First-principles data

Q: What does r2SCAN meta-GGA give for rhombohedral K$_{2}$VTe$_{3}$O$_{12}$ [R-3m, No. 166]?
A: The hole mass (in the ab plane) is 12 m_e and the hole mass (along c) is 33 m_e.

Q: What does r2SCAN meta-GGA give for orthorhombic YMnAlS$_{4}$ [Imma, No. 74]?
A: The hole mass (along b) is 0.58 m_e, the hole mass (along a) is 0.62 m_e and the hole mass (along c) is 32 m_e.

Q: What does r2SCAN+rVV10 give for orthorhombic CsYZnTe$_{2}$Se [Cmcm, No. 63]?
A: The hole mass (along a) is 0.19 m_e, the hole mass (along b) is 2.2 m_e and the hole mass (along c) is 5.0 m_e.

Task: estimate the r2SCAN+rVV10 result for triclinic RbCuSbCl$_{6}$ [P1, No. 1].
Answer: hole mass (at 7° from [111]) 7.1 m_e, hole mass (at 6° from [1−10]) 11 m_e and hole mass (at 6° from [11−1]) 20 m_e

Task: estimate the r2SCAN+U result for monoclinic BaVO(H$_{2}$PO$_{4}$)(PO$_{4}$)·H$_{2}$O [P2$_{1}$/c, No. 14].
Answer: hole mass (along b) 4.0 m_e

Q: What does r2SCAN meta-GGA give for monoclinic Cu(BF$_{4}$)F [C2/c, No. 15]?
A: The hole mass (along b) is 11 m_e and the hole mass (along a) is 14 m_e.

Task: estimate the r2SCAN+rVV10 result for AsPSe3 [Ima2].
Answer: hole mass (along c) 0.75 m_e, hole mass (along b) 1.6 m_e and hole mass (along a) 28 m_e

Task: estimate the r2SCAN+rVV10 result for orthorhombic RbKTe [Pnma, No. 62].
Answer: hole mass (along a) 1.7 m_e, hole mass (along b) 3.9 m_e and hole mass (along c) 8.1 m_e

Task: estimate the r2SCAN meta-GGA result for rhombohedral Tl$_{2}$U$_{3}$HfO$_{12}$ [R-3m, No. 166].
Answer: hole mass (in the ab plane) 6.4 m_e and hole mass (along c) 1.8 m_e

Q: What does r2SCAN+U+rVV10 give for trigonal Rb$_{3}$AgCo$_{2}$Cl$_{8}$ [P-3m1, No. 164]?
A: The hole mass (in the ab plane) is 2.1 m_e.

Task: estimate the r2SCAN meta-GGA result for trigonal Ba$_{3}$Lu$_{2}$MoO$_{9}$ [P-3m1, No. 164].
Answer: hole mass (in the ab plane) 1.3 m_e and hole mass (along c) 2.1 m_e

Task: estimate the r2SCAN+rVV10 result for hexagonal CsK$_{3}$ZnSb$_{2}$ [P6$_{3}$/mmc, No. 194].
Answer: hole mass (in the ab plane) 9.4 m_e and hole mass (along c) 0.57 m_e